DFT results

## amorphous oxide of In and Ga in the atomic ratio 3:1, Ga atom (with a share of the trapped electrons; neighbours O at 1.84, 1.90 and 1.99 Å; nearest metal In at 2.82 Å; 1.6 Å from the defect) at an O vacancy with one H 2.3 Å away (charge -1; as H on metal; the missing O was bonded to 4 In; the metals nearest to the vacant site are Ga at 1.6 Å, In at 2.2 Å, In at 2.3 Å, In at 2.6 Å and In at 3.7 Å)
HSE06 ΔSCF on r2SCAN geometries results
remark: not checked against measurements; a learned potential made the glass; it may ionize in a larger cell; metals trap two of the electrons, and in HSE06 such forms are almost never as stable as charge +1; without the cell's charged background, about 0.2 eV higher per unit of positive charge
Ga 2p core-level shift (CLS) from the mean Ga binding energy in the pristine film: -0.56 eV

## isolated slab with 6 metal-atom layers built from bulk ferroelectric Pca21 ZrO₂ in the (010) orientation, polar axis c, 2×1 cell, bare, doped with 2 La for Zr and 1 O vacancy per 54 Å² cell, dopants in the outermost cation layer
r2SCAN on r2SCAN+rVV10 geometries results
remark: the same calculation in r2SCAN+rVV10 missed its lab check; includes a lasting rearrangement of the host; the doped film is only metastable with the dopants in the middle
segregation energy E_seg relative to the centre of the film (negative if favourable): -0.575 eV per La

## monoclinic ZrO2 in P21/c, Pt on Zr's site, net spin 2 μB at charge +2 and 1 μB at charge +1
HSE06 hybrid DFT results
remark: the same atoms are lower as another defect; the host also self-traps holes; such energies were too low in their lab check
optical ionization energy (vertical) for hole detrapping from charge +2: 1.08 eV

## 2H-MoSe₂ (P63/mmc) with a substitutional I_Se density of 6.7×10²⁰ cm⁻³ (2.08% of the Se sublattice), bulk layered crystal, periodic array of neutral dopants, at the undoped r2SCAN+rVV10 lattice, no spin-orbit coupling
r2SCAN on r2SCAN+rVV10 geometries results
remark: the same calculation in HSE06 missed its lab check; the sampled k-points may miss some valleys
conductivity effective mass of the undoped host with an equal electron concentration in jellium: 0.673 m_e
unscreened ħω_p (undoped host, same electron count, jellium background): 1.17 eV